Simulation summary

Compound, Symmetry, Case, Method, Remark, Result
monoclinic hafnium oxide, -, "(Si_Hf–Cu_i) defect complex, charge +2, spin 1/2, about C1 symmetry, nucleus: O with 1 Si at 1.80 Å, 1 Cu at 1.96 Å and 2 Hf at 2.26 to 2.31 Å, 1.96 Å from the atom with the most spin", hybrid DFT (HSE06), -, principal ¹⁷O hyperfine value (smallest in size) -26.6 MHz; principal ¹⁷O hyperfine value (middle in size) -26.9 MHz; principal ¹⁷O hyperfine value (largest in size) -72.4 MHz; core-polarization part of the isotropic ¹⁷O hyperfine coupling 11.8 MHz
"CH3CH2CH–MoSi2(110) adsorption system (tetragonal substrate, molybdenum/silicon surface termination)", -, -, r²SCAN+rVV10//rev-vdW-DF2, the same calculation in rev-vdW-DF2 missed its lab check, formation energy (against CH4(g) and H2(g)) 1.75 eV
zircon-type hafnium silicate, -, "(F_O–V_O) defect complex, charge 0, spin 1/2, about Cs symmetry, nucleus: Hf with 6 O at 2.09 to 2.26 Å and 1 F at 2.27 Å, 3.05 Å from the atom with the most spin", hybrid DFT (HSE06), this charge is never the stable one, net spin on the atom (in its Voronoi cell) 0.172 electrons; net s spin on the atom (in its PAW sphere) 0.004 electrons; net p spin on the atom (in its PAW sphere) 0.005 electrons; net d spin on the atom (in its PAW sphere) 0.116 electrons
wurtzite ZnO, P63mc, "Cu on Zn's site next to Ga on Zn's site, in its lowest form at each charge", HSEsol, not checked against measurements, lowest principal value of the elastic dipole (positive if it expands the crystal) (charge 0) 0.0 eV; middle principal value of the elastic dipole (positive if it expands the crystal) (charge 0) 0.6 eV; highest principal value of the elastic dipole (positive if it expands the crystal) (charge 0) 1.7 eV
"AlN(10-10) terminated by one F per top Al and one H per top N, with 2.2 N/nm² substituted by 3 F apiece", -, "reaction N(surface) + 3 HF(g) → 3 F(surface) + NH3(g), surface unit cell of 0.93 nm²", rev-vdW-DF2//r²SCAN+rVV10, "not checked against measurements; a rebuilt layer, which a real surface needn't reach", mean reaction energy (from zero up to this coverage) -2.68 eV; mean reaction energy (from 1.1 per nm² up to this coverage) -3.28 eV
beta-Ga2O3, C2/m, "Mg on Ga's site next to Mg on Ga's site, charge +1, spin 3/2, on the Ga site with 6 O at a mean 2.00 Å and the Ga site with 6 O at a mean 2.00 Å, about C1 symmetry, nucleus: O with 3 Ga at 1.89 to 2.01 Å, 4.05 Å from the atom with the most spin", hybrid DFT (HSE06), -, isotropic ¹⁷O hyperfine coupling a -19.6 MHz; axial ¹⁷O hyperfine coupling b (A∥ = a + 2b) -16.4 MHz; quadrupole coupling eQVzz/h of ¹⁷O -0.76 MHz; field-gradient asymmetry η 0.88; net spin on the atom (in its Voronoi cell) 0.296 electrons; net s spin on the atom (in its PAW sphere) 0.009 electrons
an extra Ti atom in silicon-rich hydrogenated amorphous silicon nitride (SiN:H) with 13% H, -, "charge 0, mean over cells' lowest sites", DFT (r2SCAN), not checked against measurements; the glass is a bond-switching model, solution energy (against bulk Ti) 0.22 eV; solution energy (against a free Ti atom) -4.42 eV
magnesium oxide, -, "(F_O–N_O) defect complex, charge +1, spin 1/2, about C2 symmetry, nucleus: Mg with 4 O at 2.02 to 2.10 Å, 1 N at 2.10 Å and 1 F at 2.25 Å, 2.1 Å from the atom with the most spin, mean of 2 alike", PBEsol on HSE06 geometries, "the sign means little, as η is near 1", quadrupole coupling eQVzz/h of ²⁵Mg 8.21 MHz
gaseous ZnH(OtBu), -, name: (tert-butoxo)hydridozinc, binary-encounter-Bethe (BEB) theory on Hartree-Fock orbitals with an ωB97M-V threshold, this method missed its lab check, peak total electron-impact ionization cross section 15.1 Å²
Si4O5N2 on Si(001), -, added F atom (bonded to 1 Si at 1.58 Å; 3.9 Å into the amorphous Si4O5N2 from the interface) at an O vacancy with added F (charge 0; spin moment 1 μB; 2.1 Å into the amorphous Si4O5N2 from the interface) in a stack, hybrid DFT (HSE06), one small model of the interface, intrinsic-atomic-orbital (IAO) charge of F (ground state) -0.54 e
bare (0001) surface of α-Al2O3, -, "etch step *AlF2 + HF(g) → *AlF2-F + H (on 1 O), where F is shared with Al (HF splitting its H-F bond; once the site has reacted with 2 HF), surface unit cell of 1.37 nm²", HSE06-D3(BJ)//r²SCAN+rVV10, not checked against measurements, reaction energy (from the separated reactants to the product) -3.27 eV
"GaMe3 adsorbed on Ge(111), with one Cl on each top Ge atom", -, "molecular adsorption, coverage 0.80 nm⁻²", rev-vdW-DF2//r²SCAN+rVV10, not checked against measurements, adsorption energy (negative if bound) -0.33 eV
indium nitride, -, "Fe_i defect, net charge: +2, number of unpaired electrons: 4", hybrid DFT (HSE06), -, distance from Fe to N (the 3 nearest N) 1.98 Å; stretching force constant between Fe and N (the 3 nearest N) 6.8 eV/Å²; distance from Fe to In (the 3 nearest In) 2.61 Å; stretching force constant between Fe and In (the 3 nearest In) 6.1 eV/Å²; distance from Fe to In (the 4th to 6th nearest In) 2.80 Å; stretching force constant between Fe and In (the 4th to 6th nearest In) 3.4 eV/Å²
bare molybdenum (110) substrate, -, "band of the symmetric C-H stretch of CH3 bonded to O (one mode per cell) at the reacting site before the step OMe* → O* + CH3* (earlier: OMe is adsorbed alone), 1.1 nm² supercell", DFT (PBEsol), not checked against measurements, "infrared intensity (per cell, field normal to the surface) 17 km/mol"
Ru(0001) surface with a 1/4 ML p(2×2) oxygen adlayer in hcp hollow sites, -, "N atom (bonded to 2 C and Si, and to Ru of the surface; one of 2 alike) of intact adsorbed SiH2(NMe2)2, surface coverage 0.99 nm⁻²", r²SCAN ΔSCF on r²SCAN+rVV10 geometries, "not checked against measurements; at best metastable, as a reacted form is lower; a bond of the surface opens", "core-level N 1s binding-energy shift (relative to N bonded to 2 C and Si in gaseous SiH2(NMe2)2, after adding the adsorbate-free surface's work function) -0.77 eV; initial-state part of the N 1s shift (relative to N bonded to 2 C and Si in gaseous SiH2(NMe2)2, after adding the adsorbate-free surface's work function) 2.04 eV; final-state (screening) part of the N 1s shift (relative to N bonded to 2 C and Si in gaseous SiH2(NMe2)2, after adding the adsorbate-free surface's work function) -2.81 eV"
tantalum nitride, No. 187, "Be diffusing by the vacancy mechanism, on the Ta sublattice, in a pair with one Ta vacancy", DFT (r2SCAN), a structure wasn't relaxed in its final electronic state, Bader charge of Be (at the transition state) 1.65 e; magnetic moment of Be (at the transition state) 0.01 μB; relaxation volume (at the transition state) -2.3 Å³; shortest Be-N distance (at the transition state) 1.68 Å
gas-phase dissociative ionization LaCl3(thf) + e⁻ → LaCl3⁺ + C4H8O + 2 e⁻, -, thf: tetrahydrofuran, r²SCAN-D4//ωB97X-D3(BJ), not checked against measurements, thermochemical threshold energy at 0 K 11.18 eV
[Mn(C5H7O2)(H2O)4]²⁺ complex in water, -, "octahedral, quintet, ligand bound by 2 carbonyl O; ligand, in any protonation state: acetylacetonate", ωB97M-V/SMD//B3LYP-D4 with no outer waters, -, Wiberg bond order from Mn to the ligand's carbonyl O 0.51; lowest Wiberg bond order from Mn to water 0.16; highest Wiberg bond order from Mn to water 0.28
SiO2/Si(110), -, Si atom (bonded to 3 O at 1.61 to 1.63 Å and 1 Si at 2.32 Å; bonded to the added O; 1.3 Å into the amorphous SiO2 from the interface) at a Si dangling bond (backed by two O and one Si) with added OH (charge 0; 1.6 Å into the amorphous SiO2 from the interface) in a stack, PBEsol ΔSCF on HSE06 geometries, atoms' shifts narrowly missed their lab check; one small model of the interface; the frozen core made Si's shifts 12% too large in test molecules; includes this model's interface dipole, core-level Si 2p binding-energy shift (relative to the mean line inside the Si without the defect) 2.11 eV; initial-state part of the Si 2p shift (relative to the mean line inside the Si without the defect) 0.78 eV; final-state (screening) part of the Si 2p shift (relative to the mean line inside the Si without the defect) 1.33 eV
CH3 on Al/Ni-terminated NiAl(110) with preadsorbed Cp (3.7 nm⁻²), -, 1.64 nm² surface supercell, optB88-vdW//rev-vdW-DF2, the same calculation in rev-vdW-DF2 missed its lab check on clean surfaces; the clean surface's cell may differ in width, change in adsorption energy from the clean surface (positive if weaker) -0.15 eV
low quartz (silica), -, "(Al_Si–H_i) defect complex, lowest-energy configuration for each charge state", hybrid DFT (HSE06), not checked against measurements, transition level above valence band (+1/0) 0.20 eV; pressure coefficient of the transition level's height above the valence band (+1/0) -5 meV/GPa; pressure coefficient of the transition level's depth below the conduction band (+1/0) 110 meV/GPa
H-terminated GaN(0001), -, "reaction AlCH3(g) + H* → AlH(CH3)* (insertion in a surface bond) at a surface Ga atom, θ(H) = 3/4, in-plane cell area 1.05 nm²", r²SCAN+rVV10, not checked against measurements; a higher saddle may lie on the way; a lower path may exist, activation barrier (from the adsorbed state) 2.63 eV; transition-state energy (relative to the separated reactants) -0.39 eV; reverse barrier 2.14 eV
solid Pb(C12H28NP2Se2)2 (C12H28NP2Se2 has SMILES CC(C)P(=[Se])(N=P([Se-])(C(C)C)C(C)C)C(C)C), -, "crystal of discrete molecules packed in C2/c, 4 f.u. in the primitive cell", r²SCAN-D4//rev-vdW-DF2, the same calculation in rev-vdW-DF2 missed its lab check on differences between like compounds, static sublimation energy (no vibrations) 202.6 kJ/mol; sublimation enthalpy at 298 K (estimated as the static energy minus 2RT) 197.6 kJ/mol; D4 dispersion part of the static sublimation energy 134.8 kJ/mol
amorphous oxide of Ga and Zn in the atomic ratio 5:1, -, "O atom (bonded to 3 Ga and 1 Zn; to 2 Ga and 1 Zn without the defect; 2.72 Å from the defect) at interstitial H (charge -1; as a hydroxyl; nearest metals Ga at 2.4 Å, Ga at 2.5 Å, Ga at 2.5 Å, Ga at 2.6 Å and Zn at 2.6 Å)", LAK on r²SCAN geometries, "such values missed their lab check; a learned potential made the glass; metals trap two of the electrons; includes a lasting rearrangement of the glass; the sign means little, as η is near 1", quadrupole coupling C_Q of ¹⁷O 2.67 MHz